DFT results

crystal & symmetry & method & result \\
\hline
Ba2MnF6 & I4/mmm & r²SCAN+U & hole effective mass in the ab plane 21 m_0 \\
Co$_{6}$F$_{11}$O & Cm & r²SCAN+U & hole effective mass at 3 degrees from the crystallographic a direction 20 m_0; hole eff. mass (b direction) 38 m_0; m$_{h}$* (3° from c*) 50 m_0 \\
Ba$_{2}$N$_{6}$P$_{2}$Th & R$\bar{3}$m & DFT-r2SCAN & hole effective mass in the ab plane 0.68 m_0; c-axis hole mass m$_{h}$,c 3.1 m_0 \\
tellurite (O$_{2}$Te) & - & r²SCAN+rVV10 & hole eff. mass (b direction) 0.80 m_0; hole mass along the a-axis 1.0 m_0; c-axis hole mass m$_{h}$,c 2.1 m_0 \\
Cl$_{2}$FTi & Immm & r²SCAN+U+rVV10 & hole mass along the a-axis 1.3 m_0; c-axis hole mass m$_{h}$,c 9.8 m_0 \\
Co$_{3}$O$_{8}$Yb$_{2}$ & C2 & r²SCAN+U & effective mass of holes at an angle of 21° to [10$\bar{1}$] 3.4 m_0; effective mass of holes at an angle of 21° to [101] 5.6 m_0; hole eff. mass (b direction) 28 m_0 \\
AgCuP$_{2}$Sr$_{2}$ & P$\bar{6}$m2 & DFT-r2SCAN & hole effective mass in the ab plane 0.16 m_0; c-axis hole mass m$_{h}$,c 1.2 m_0 \\
As$_{2}$BaMn$_{2}$ & I4/mmm & DFT-r2SCAN & hole effective mass in the ab plane 1.9 m_0; c-axis hole mass m$_{h}$,c 0.48 m_0 \\
As$_{2}$MnNaO$_{7}$ & C2 & r²SCAN+U & effective mass of holes at an angle of 23° to [101] 0.57 m_0; hole eff. mass (b direction) 0.88 m_0 \\
C15H11NO4 & P-1 & r²SCAN+rVV10 & hole effective mass at 4 degrees from the crystallographic a direction 1.4 m_0; effective mass of holes at an angle of 3° to [01$\bar{1}$] 5.2 m_0 \\
AlO$_{5}$Ti$_{2}$ & Cmcm & r²SCAN+U & c-axis hole mass m$_{h}$,c 0.64 m_0; hole eff. mass (b direction) 3.3 m_0; hole mass along the a-axis 13 m_0 \\
OSe$_{3}$Sn$_{4}$ & Pmn2$_{1}$ & r²SCAN+rVV10 & c-axis hole mass m$_{h}$,c 0.23 m_0; hole eff. mass (b direction) 0.56 m_0; hole mass along the a-axis 1.9 m_0 \\
MnSe$_{6}$Ti$_{2}$Tl$_{2}$ & C2/m & r²SCAN+rVV10 & m*$_{h}$ (∥ [101]) 0.32 m_0; hole eff. mass (b direction) 0.47 m_0; effective mass of holes at an angle of 12° to [10$\bar{1}$] 0.80 m_0 \\
ordered Cs$_{0.25}$K$_{0.75}$Au & R$\bar{3}$m & DFT-r2SCAN & hole effective mass in the ab plane 0.18 m_0; c-axis hole mass m$_{h}$,c 0.17 m_0 \\
ordered AgSn$_{0.5}$Ge$_{0.5}$S$_{2}$ & Ama2 & DFT-r2SCAN & hole mass along the a-axis 0.68 m_0; c-axis hole mass m$_{h}$,c 0.73 m_0; hole eff. mass (b direction) 2.6 m_0 \\
MnO$_{12}$Rb$_{2}$U$_{3}$ & R$\bar{3}$m & r²SCAN+U & hole effective mass in the ab plane 7.8 m_0; c-axis hole mass m$_{h}$,c 1.5 m_0 \\
AuCuK$_{4}$Sb$_{2}$ & C2/m & r²SCAN+rVV10 & hole eff. mass (6° from c) 1.6 m_0; valence-band hole effective mass at an angle of 6° to the reciprocal axis a* 1.9 m_0; hole eff. mass (b direction) 2.1 m_0 \\
GaO$_{8}$PaV$_{2}$ & Cmmm & DFT-r2SCAN & c-axis hole mass m$_{h}$,c 3.4 m_0 \\
rhombohedral CeI6In2Na & R3 & r²SCAN+U & hole effective mass in the ab plane 1.3 m_0; c-axis hole mass m$_{h}$,c 4.0 m_0 \\
VO(SO$_{4}$)·3H$_{2}$O & P2$_{1}$/c & r²SCAN+U+rVV10 & hole mass along the a-axis 14 m_0 \\
InLiMo$_{3}$O$_{8}$ & P3m1 & r²SCAN+U & hole effective mass in the ab plane 5.0 m_0; c-axis hole mass m$_{h}$,c 3.9 m_0 \\
NaTlPuCl6 & P-31c & r²SCAN+rVV10 & hole effective mass in the ab plane 2.9 m_0; c-axis hole mass m$_{h}$,c 2.5 m_0 \\
F$_{6}$FeTi & P$\bar{1}$ & r²SCAN+U & m$_{h}$* (34° from c*) 8.3 m_0 \\
BeH$_{4}$Li$_{2}$ & P2$_{1}$/c & DFT-r2SCAN & hole eff. mass (9° from c) 0.80 m_0; valence-band hole effective mass at an angle of 9° to the reciprocal axis a* 3.5 m_0; hole eff. mass (b direction) 3.5 m_0 \\
BaMgO$_{7}$Te$_{2}$ & Ama2 & DFT-r2SCAN & hole mass along the a-axis 0.92 m_0; hole eff. mass (b direction) 5.6 m_0; c-axis hole mass m$_{h}$,c 24 m_0 \\
CdCl$_{6}$TlTm & P$\bar{3}$1c & r²SCAN+rVV10 & hole effective mass in the ab plane 1.9 m_0; c-axis hole mass m$_{h}$,c 0.84 m_0 \\
Cr$_{3}$Na$_{3}$S$_{8}$Ti & R$\bar{3}$m & DFT-r2SCAN & hole effective mass in the ab plane 1.1 m_0; c-axis hole mass m$_{h}$,c 22 m_0 \\
Ba$_{2}$Cu$_{3}$F$_{12}$ & P$\bar{1}$ & DFT-r2SCAN & m*$_{h}$ (∥ [11$\bar{1}$]) 0.83 m_0 \\
AuBr$_{2}$Cl$_{2}$Rb$_{2}$ & P$\bar{1}$ & r²SCAN+rVV10 & effective mass of holes at an angle of 22° to [1$\bar{1}$$\bar{1}$] 2.9 m_0; effective mass of holes at an angle of 11° to [101] 13 m_0 \\
AgKS$_{3}$Th & Cmcm & r²SCAN+rVV10 & hole mass along the a-axis 1.9 m_0; hole eff. mass (b direction) 2.8 m_0; c-axis hole mass m$_{h}$,c 3.0 m_0 \\
Li$_{2}$Mg$_{2}$O$_{12}$S$_{3}$ & Pbcn & DFT-r2SCAN & hole eff. mass (b direction) 2.7 m_0; hole mass along the a-axis 3.5 m_0; c-axis hole mass m$_{h}$,c 12 m_0 \\
Ag$_{2}$Br$_{6}$Zr & R$\bar{3}$ & r²SCAN+rVV10 & hole effective mass in the ab plane 2.3 m_0; c-axis hole mass m$_{h}$,c 8.9 m_0 \\